DFT results

LDA predicts that the Fe-Au compound FeAu [R$\bar{3}$m, #166] (non-spin-polarized) has a DOS near E$_F$ (about ±0.4 eV) of 2.063 states/eV per atom. OFR2 gives InSb$_2$Se$_4$ [Cm, #8] (ordered variant in R3m) a DOS near E$_F$ (about ±0.4 eV) of 0.382 states/eV per atom. r²SCAN predicts that magnesium nickel gallium oxide (MgNiGaO$_4$) [Imma, #74] (ε$_{biax}$ = +0.5% in the (100) plane) has a DOS near E$_F$ (about ±0.4 eV) of 0.138 states/eV per atom, a spin polarization ratio near the Fermi energy of 99.46 %, a maximum site-projected spin moment of 0.910 Bohr magnetons, an E$_{strain}$ of 0.486 meV/atom and a mean biaxial stress (tension positive) of 1.834 GPa. r²SCAN predicts that Mn$_4$NO [I4$_1$md, #109] (remark: not the ground state; doubtful: it relaxed to a cell whose proportions differ from the given one's by over 8%) has a DOS near E$_F$ (about ±0.4 eV) of 0.438 states/eV per atom, a spin polarization ratio near the Fermi energy of -4.76 % and a maximum site-projected spin moment of 3.721 Bohr magnetons. GGA-PBEsol gives zirconium hafnium aluminum nitride (Zr$_4$HfAlN$_6$) [C2/m, #12] a DOS near E$_F$ (about ±0.4 eV) of 0.279 states/eV per atom, a G$_H$ of 100.1 GPa, a Young's modulus (Voigt–Reuss–Hill average) of 248.5 GPa, a Hill-averaged Poisson ratio of 0.241, a speed of sound (longitudinal, polycrystalline) of 6.374 km/s and a S-wave velocity of the polycrystalline material of 3.725 km/s. HSE predicts that Cu2Cr3SbS8 [R-3m] has a DOS near E$_F$ (about ±0.4 eV) of 0.088 states/eV per atom, a spin polarization ratio near the Fermi energy of 30.16 % and a maximum site-projected spin moment of 2.960 Bohr magnetons. GGA-PBEsol predicts that FeCu3C6N6 [P-31m] has a DOS near E$_F$ (about ±0.4 eV) of 0.485 states/eV per atom, a spin polarization ratio near the Fermi energy of -34.26 % and a maximum site-projected spin moment of 0.506 Bohr magnetons. GGA-PBEsol predicts that strontium copper oxide (SrCu$_2$O$_3$) [Pmmn, #59] (pressurized to 20 GPa) has a DOS near E$_F$ (about ±0.4 eV) of 0.290 states/eV per atom. r²SCAN gives the Cr-Pt-Ag compound CrPt$_9$Ag$_2$ [P4/mmm, #123] (ferromagnetically ordered) a DOS near E$_F$ (about ±0.4 eV) of 0.937 states/eV per atom, a spin polarization ratio near the Fermi energy of 18.67 % and a maximum site-projected spin moment of 3.106 Bohr magnetons. r²SCAN predicts that Mn3Al2B2 [Cmmm] (spins alternating (100) planes) has a DOS near E$_F$ (about ±0.4 eV) of 0.436 states/eV per atom, a maximum site-projected spin moment of 2.978 Bohr magnetons and an energy relative to the FM-initialized state of 13.31 meV per Mn atom. r²SCAN predicts that La [P6$_3$/m, #176] (remark: doubtful: this method may have relaxed the cell to another structure than the given one) has a DOS near E$_F$ (about ±0.4 eV) of 1.514 states/eV per atom. r²SCAN predicts that Sc10Bi5Sb3Te2 [Amm2] has a DOS near E$_F$ (about ±0.4 eV) of 0.323 states/eV per atom. HISS+SOC predicts that titanium phosphide (TiP$_4$) [Cmmm, #65] has a DOS near E$_F$ (about ±0.4 eV) of 0.295 states/eV per atom. WC gives C14 Cr$_2$Ti [P6$_3$/mmc, #194] (ε$_{biax}$ = -3% in the (0001) plane) a DOS near E$_F$ (about ±0.4 eV) of 0.811 states/eV per atom. r2SCAN+D3(BJ) predicts that W$_4$VS$_9$Te [R3m, #160] has a DOS near E$_F$ (about ±0.4 eV) of 0.112 states/eV per atom, a spin polarization ratio near the Fermi energy of -37.90 % and a maximum site-projected spin moment of 0.986 Bohr magnetons. r²SCAN gives the Pt-Pb compound Pt$_3$Pb$_7$ [Im$\bar{3}$m, #229] a DOS near E$_F$ (about ±0.4 eV) of 0.475 states/eV per atom. GGA-PBEsol predicts that Fe$_3$Pb$_4$O$_8$F [P4/mmm, #123] (pressurized to 3 GPa) has a DOS near E$_F$ (about ±0.4 eV) of 0.422 states/eV per atom, a spin polarization ratio near the Fermi energy of -66.79 % and a maximum site-projected spin moment of 3.305 Bohr magnetons. r2SCAN+rVV10 gives Mo$_3$HfSe$_2$Te$_6$ [P3m1, #156] (+1.2% [0001] uniaxial strain) a DOS near E$_F$ (about ±0.4 eV) of 0.210 states/eV per atom. rev-vdW-DF2 predicts that NbS2 [P63/mmc] has a DOS near E$_F$ (about ±0.4 eV) of 0.595 states/eV per atom. vdW-DF-cx predicts that Hf3TiBi2As2 [P-3m1] (P-3m1 order with 0% unlike pairs) has a DOS near E$_F$ (about ±0.4 eV) of 0.374 states/eV per atom. GGA-PBEsol predicts that Sn$_9$Si$_2$C [P3m1, #156] (-0.8% [1$\bar{1}$00] uniaxial strain) has a DOS near E$_F$ (about ±0.4 eV) of 0.232 states/eV per atom, an E$_{strain}$ of 0.268 meV/atom and a uniaxial stress σ (positive in tension) of -0.426 GPa. GGA-PBEsol predicts that lead niobium tin oxide (Pb$_3$Nb$_2$SnO$_9$) [P$\bar{3}$m1, #164] has a DOS near E$_F$ (about ±0.4 eV) of 0.351 states/eV per atom. r²SCAN predicts that the Fe-Pt-Pd-Ni compound Fe$_3$PtPdNi$_7$ [Pmmm, #47] (sheared by +5.4% between the [010] and [001] axes) has a DOS near E$_F$ (about ±0.4 eV) of 0.684 states/eV per atom, a spin polarization ratio near the Fermi energy of -55.78 %, a maximum site-projected spin moment of 3.284 Bohr magnetons, an E$_{strain}$ of 14.55 meV/atom and a τ of 7.265 GPa. HSE predicts that the Li-Zr-Pd-Al compound LiZrPdAl [P$\bar{4}$3m, #215] has a DOS near E$_F$ (about ±0.4 eV) of 0.195 states/eV per atom.